PbFeBrCl4 (space group #2) / r2SCAN+U+rVV10 / VB1–VB2 splitting in the spin channel of the VBM 0.03 eV
Rb2Cu2NiCl6 (space group #2) / r2SCAN+U+rVV10 / VB1–VB2 splitting in the spin channel of the VBM 0.00 eV
Ca6N3Se (space group #11) / r2SCAN / VB1–VB2 splitting in the spin channel of the VBM 1.01 eV
K2Os(OH)6 (space group #2) / r2SCAN / VB1–VB2 splitting in the spin channel of the VBM 0.56 eV
Ba2CoSbO6 (space group #12) / r2SCAN+U / VB1–VB2 splitting in the spin channel of the VBM 0.00 eV
Tl2Hg2NiCl8 (space group #12) / r2SCAN+U+rVV10 / VB1–VB2 splitting in the spin channel of the VBM 0.00 eV
Li2V2SeS3 (space group #156) / r2SCAN / VB1–VB2 splitting in the spin channel of the VBM 0.10 eV
Ba5Bi3 (space group #193) / r2SCAN+rVV10 / VB1–VB2 splitting in the spin channel of the VBM 0.01 eV
Rb2CePuSe4 (space group P2/m) / r2SCAN+rVV10 / VB1–VB2 splitting in the spin channel of the VBM 0.45 eV / energy offset to the valence-band maximum of the other spin channel 1.62 eV
Ba6Ge2N (space group #14) / r2SCAN / VB1–VB2 splitting in the spin channel of the VBM 0.00 eV